compound	symmetry	method	result
Sr$_{3}$MgRu$_{2}$O$_{9}$	P2$_{1}$/c, no. 14	DFT (r2SCAN)	m$_{e}$* along b 2.2 mₑ; effective mass m$_{n}$* for electrons 5° away from the c axis 2.8 mₑ; m$_{e}$* (5° from a*) 11 mₑ
LiSb$_{4}$F$_{13}$	I$\bar{4}$, no. 82	DFT (r2SCAN)	effective mass of electrons in the (001) plane 4.4 mₑ; c-axis electron effective mass 1.1 mₑ